We ran PBEsol on AgK₂Cs₃Sb₂ (#166) (-3.6% (10-10) biaxial strain, out-of-plane dimension fixed) and found that its energy relative to the unstrained cell is 14.40 meV/atom and its mean in-plane stress, positive in tension is -1.717 GPa.
We ran r2SCAN on theta-CuAl₂ (#140) ((100)-plane biaxial strain: -2.4%) (remark: doubtful) and found that its energy relative to the unstrained cell is 12.22 meV/atom.
When TiFe₄Si₃ (#123) ((001)-plane biaxial strain: -1%) is calculated with r2SCAN, the energy relative to the unstrained cell is 4.068 meV/atom and the mean in-plane stress, positive in tension is -5.860 GPa.
When Pt₃CuAu₂La₂ (#8) (+2.4% (001) biaxial strain, out-of-plane dimension fixed) is calculated with r2SCAN, the energy relative to the unstrained cell is 16.03 meV/atom and the mean in-plane stress, positive in tension is 5.078 GPa.